Within RPBE, fcc Rh Σ11 (113)[11̄0] symmetric tilt grain boundary containing Cu solute (1 solute atom per 0.84 nm²) (remark: the same calculation in r2SCAN missed its lab check) is found to have a segregation energy at the most stable site, relative to a substitutional site in bulk Rh (negative = favorable segregation) of -0.12 eV.